DFT results

At the r2SCAN+rVV10 level, I-42d CaGeN2(001) with a P63mc ZnO(11-20) overlayer shows a work of separation W_sep of 2.68 J/m2, a shortest interatomic distance across the interface of 1.87 Å and an interface dipole barrier of 1.71 eV.

According to r²SCAN, the (10-10) surface plane of hexagonal Ta3Re3Co2B (tantalum rhenium cobalt boride) (No. 189) has a surface formation energy of 3.02 J/m2.

According to r2SCAN+rVV10 with HSE06 band edges, Fm-3m Ar(100) on I4/mmm Ca4Sb2O(001) has a VBO (Ar − Ca4Sb2O) of -7.41 eV and a CBO (Ar − Ca4Sb2O) of 1.64 eV.

According to r2SCAN+rVV10, P42/mnm SnO2(110) with a P4/mmm Ba2Nb5O9(001) overlayer has a shortest interatomic distance across the interface of 2.55 Å and an interface dipole barrier of -3.66 eV.